Calculated properties

Q: What does r²SCAN0 give for double perovskite Ba2YSbO6 (No. 225) (shear strain of +4.5% between the [110] and [001] directions)?
A: The calculated energy band gap is 6.95 eV.

Q: What does LDA give for a sheet of AlSe?
A: The calculated energy band gap is 1.98 eV.

Q: What does optB88-vdW give for Zr3MoRu2Si3 (No. 38)?
A: The calculated energy band gap is 0.00 eV.

Task: estimate the r²SCAN+rVV10 result for HfZr2Pt4Bi4 (No. 121).
Answer: calculated energy band gap 0.42 eV

Task: estimate the r²SCAN result for CaZrSeO6 (No. 149).
Answer: calculated energy band gap 2.56 eV

Q: What does HSE give for AuRhS2 (No. 194)?
A: The calculated energy band gap is 1.61 eV.

Task: estimate the rVV10 result for CdI2-type YbI2 (remark: doubtful: two programs disagree under rVV10).
Answer: calculated energy band gap 0.64 eV

Task: estimate the DD-RSH-CAM result for Cd3STe2 (No. 44).
Answer: calculated energy band gap 1.43 eV

Q: What does HSE give for Cs2H2Te (No. 15) (under biaxial strain of +2% in the (010) plane)?
A: The calculated energy band gap is 3.46 eV.

In experiments on AgF (Fm-3m), the band gap is 2.8 eV.
Task: estimate the r²SCAN result for rock-salt AgF (Fm-3m).
Answer: calculated energy band gap 0.00 eV

Task: estimate the HSE result for ordered RuSi0.75Ge0.25 (No. 146).
Answer: calculated energy band gap 0.70 eV

Q: What does LDA give for lithium niobate-type ZnGeO3 (under biaxial strain of -1.6% in the (11-20) plane)?
A: The calculated energy band gap is 1.91 eV.

Task: estimate the GGA-PBEsol result for Mg2LiAlSe4 (No. 121).
Answer: calculated energy band gap 2.74 eV

Q: What does r²SCAN-L give for ordered CoGa0.75Al0.25 (No. 166) (at p = 6 GPa)?
A: The calculated energy band gap is 0.00 eV.

Q: What does HSE give for BaBe2ZnB2O6F2 (P-3)?
A: The calculated energy band gap is 7.13 eV.

Task: estimate the GGA-PBEsol result for Si4C3Ge (No. 6) (shear strain of +3.6% between the [100] and [010] directions).
Answer: calculated energy band gap 0.00 eV

Task: estimate the AM05 result for Sr4AuZn3 (Pmm2) (-1% biaxial strain in the (001) plane).
Answer: calculated energy band gap 0.00 eV

Task: estimate the r²SCAN result for TlCu2InCl6 (R-3) (-2.25% uniaxial strain along [11-20]).
Answer: calculated energy band gap 1.54 eV

Task: estimate the r²SCAN result for YbScRh2Te2 (No. 115) (remark: 4f levels left out).
Answer: calculated energy band gap 0.00 eV

Task: estimate the PBE0 result for ZrPt2Se6 (C2/m).
Answer: calculated energy band gap 1.58 eV

Q: What does GGA-PBEsol give for ordered Zn0.2Cd0.8S0.6Se0.4 (No. 160)?
A: The calculated energy band gap is 0.66 eV.

Task: estimate the mTASK result for ordered MgS0.25Se0.75 (No. 38) (under biaxial strain of +2.4% in the (001) plane).
Answer: calculated energy band gap 5.46 eV

Task: estimate the rMGGAC result for C6HI2N3O6 (No. 5).
Answer: calculated energy band gap 2.45 eV

Experiment gives unstrained ZnTe (cubic, F-43m) a band gap of 2.26 eV (300 K).
Q: What does QSGW give for ZnTe (No. 181) (under biaxial strain of -3% in the (10-10) plane)?
A: The calculated energy band gap is 1.68 eV.